Simulation summary

compound, case, theory, remark, energy (enthalpy) relative to AbbA BccB stacking [meV per unit cell], interlayer separation measured between the facing planes of atoms [Å]
parallel bilayer of InSe in AbbA AbbA stacking, "out-of-plane pressure of 8 GPa, stacking labeled bottom to top, anions in uppercase", optB86b-vdW, not checked against measurements; sensitive to the choice of valence shells, 621.27, 3.121